DFT results

trigonal Ba3Si6N4O9 (space group P3, No. 143), neutral vacancy on the nitrogen sublattice (site 1 of 2), 44-atom cell by DFT-PBEsol => net spin moment of the cell 1 μB, largest spin moment on one atom 0.093 μB
ScIn2GaO6 (space group R3), neutral In vacancy (site 2 of 2), 40-atom cell by DFT-r2SCAN => net spin moment of the cell 3 μB, largest spin moment on one atom 0.486 μB